RPBE//r²SCAN+rVV10 gives the etch step (*O)3Si(OH) + HF(g) + NH3(g) → (*O)2SiF(OH) + *OH + NH3(g) (HF breaking the Si-O back bond, with NH3 as the proton's relay) on amorphous SiO2 surface bearing 1.4 free OH groups per square nanometer (surface Si with pre-reaction bonds to O of 1.62, 1.63, 1.65 and 1.66 Å, of which the 1.66 Å one breaks, lateral cell area 1.45 nm²) (remark: not checked against measurements; one patch of a glass that a learned potential made; one site of one small amorphous model; the surface is metastable, as it has a lower form) a simultaneous adsorption energy of both reactant molecules (below zero when bound) of -0.78 eV and a final-state energy relative to the separated reactants (products still adsorbed) of -1.65 eV.